DFT results

compound & space group & theory & longest As–neighbour distance in the first coordination sphere [Å] \\
\hline
In2GaAsSb2 & Pmn21 & DFT-PBEsol & 2.674 \\